As2Ga3N in P3m1, trigonal, +1.2% (10-10) biaxial strain; HSE06; calculated electronic band gap: 0.00 eV
VNb2 in I4/mmm; PBEsol; lowest zone-center optical phonon frequency (negative if imaginary): 172.8 cm⁻¹
As3S6Sc in R3m, rhombohedral, with the lattice vectors of ScAs3Se6; HSE06+D3(BJ); lowest zone-center optical phonon frequency (negative if imaginary): -128.1 cm⁻¹
AsCa3GaO3 in P6_3/mmc, hexagonal; MACE-MPA-0 (machine-learned potential); lowest zone-center optical phonon frequency (negative if imaginary): -197.1 cm⁻¹
Li4SSe3Sn2Te2 in P1, triclinic; r2SCAN; ΔEf: -0.89 eV/atom
HfZrZnIn in P4mm; PET-OMAD-S (machine-learned potential); c44: 72.78 GPa; Hill-averaged Poisson ratio: 0.302; isotropic aggregate VP: 4.130 km s⁻¹; isotropic aggregate VS: 2.200 km s⁻¹; θD from the mean sound velocity: 272.8 K
Ca2LaO6Ta in R-3, rhombohedral, with the lattice vectors of Sr2LaTaO6; PBEsol; lowest zone-center optical phonon frequency (negative if imaginary): 117.3 cm⁻¹; direction-averaged optical dielectric constant: 4.405; static refractive index n(0) averaged over directions: 2.099; linear birefringence (e-ray index minus o-ray index): -0.004
AlGa2InSb4 in P3m1, trigonal; r2SCAN+D3(BJ); ΔEf: -0.18 eV/atom
BaGa2O4 in I4_1/a, tetragonal; r2SCAN+D3(BJ)-ATM; lowest zone-center optical phonon frequency (negative if imaginary): -66.75 cm⁻¹; direction-averaged optical dielectric constant: 4.056; static refractive index n(0) averaged over directions: 2.014; linear birefringence (e-ray index minus o-ray index): 0.090
Se2Ta in R-3m, rhombohedral, [1-100], [11-20] shear strain component = +3.38%; HSEsol+SOC; calculated electronic band gap: 0.00 eV; vs experiment: unstrained Se2Ta (phase not stated): band gap = 0 eV (a metal, no gap)
Ag2MgS4Ti in I-42m, tetragonal; r2SCAN; average electron effective mass: 1.29 m_e
AuBaGa2Zn in Imm2, orthorhombic; PBEsol; B0: 64 GPa
MgCd3O4 in P-43m, +1.5% uniaxial strain along [110]; HSE12; mean atomic volume: 15.0 Å^3/atom
SSe3W2 in P-3m1, trigonal; r2SCAN+rVV10; mean density of states in a window of roughly ±0.4 eV centred on EF: 0.438 states/eV per atom
CaMgSi in F-43m, cubic; HLE17; average electron effective mass: 0.52 m_e
CaGa2Ni in Cmcm, orthorhombic; r2SCAN; ρ(300 K): 17.6 micro-ohm cm
IrMgNiSc in F-43m, cubic; HSE06; c44: 78.28 GPa; Hill-averaged Poisson ratio: 0.344; isotropic aggregate VP: 4.774 km s⁻¹; isotropic aggregate VS: 2.328 km s⁻¹; θD from the mean sound velocity: 314.4 K
Fr2I2K2O in I4/mmm, tetragonal; HSE06; mean atomic volume: 42.6 Å^3/atom
CaClI in C2/m, at 2 GPa; r2SCAN+D3(BJ); lowest zone-center optical phonon frequency (negative if imaginary): 43.26 cm⁻¹
Ca2Cl5Rb in Immm, orthorhombic, at 3 GPa; r2SCAN+D3(BJ) (remark: without LO-TO splitting); ω_max(Γ): 302 cm⁻¹
Ba2O4Pb in Pbam, orthorhombic; HSE06 (remark: without LO-TO splitting); ω_max(Γ): 536 cm⁻¹
BaNiSn3 in I4mm, +1% biaxial strain in the (001) plane; SG4; mean density of states in a window of roughly ±0.2 eV centred on EF: 0.377 states/eV per atom; energy difference ΔE with respect to the unstrained lattice: 1.925 meV per atom; direction-averaged in-plane stress σip (positive for tension): 1.165 GPa
InAsS4 in I-4; r2SCAN; average electron effective mass: 0.88 m_e
F6MgSn in C2/m, monoclinic; rev-vdW-DF2 (remark: doubtful); reciprocal of the direction-averaged inverse hole effective mass: 4.802 m_e